First-principles data

Calculations on Li₄ZnO₃ (Pmn2₁) with r2SCAN+rVV10 yield a density of 3.25 g/cc, a ΔE vs. competing phases of 24 meV per atom and a cohesive energy of 4.00 eV per atom.